compound & case & functional & remark & initial-state Zn 1s core-level shift (CLS) from the mean Zn binding energy in the defect-free film [eV] & initial-state ΔBE(Zn 1s) vs. the same atom without the defect [eV] \\
\hline
amorphous InGaZnO4 & Zn atom (bonded to 4 O and 1 H; to 4 O without the defect; 1.82 Å from the defect) at interstitial H (charge -1; as H on metal; nearest metals Ga at 1.6 Å, Zn at 1.8 Å, Zn at 2.9 Å, Ga at 3.1 Å and Zn at 3.5 Å) & DFT-r2SCAN & not checked against measurements; a learned potential made the glass; usually not the lowest form at this charge; includes a lasting rearrangement of the glass; without the cell's charged background, about 0.2 eV higher per unit of positive charge; with the core hole its sign may differ & 0.60 & 0.50 \\